Computed values

Hf$_{4}$ZrCN$_{4}$ (I4mm, tetragonal), $\mathrm{As_{N}}$ center (site 1 of 4), substitution level 1/20 by r²SCAN → lattice constant a 3.252 Å, lattice constant c 23.04 Å, mean distance from the doped site to its 6 nearest neighbours 2.491 Å, change in volume per atom 2.729 %